When a Ga vacancy with added H near the interface of Al2O3 on GaN(0001) (0.8 Å into the GaN from interface 1, the Ga face, (0001), of GaN against Al2O3) is calculated with TASK (remark: one site in one model; shallow levels aren't counted; includes a wider rearrangement of the stack), the stable charge with the Fermi level at the VBM of GaN is 4 e and the stable charge with the Fermi level at the CBM of GaN is -2 e.
We ran r²SCAN on an N vacancy near the interface of Si$_3$N$_4$ deposited on the polar faces of GaN (1.8 Å into the amorphous Si3N4 from interface 2, the N face, (000-1), of GaN against Si3N4, at a site bonded to 3 Si) (remark: one site in one model; shallow levels aren't counted) and found that its stable charge with the Fermi level at the VBM of GaN is 3 e and its stable charge with the Fermi level at the CBM of GaN is -1 e.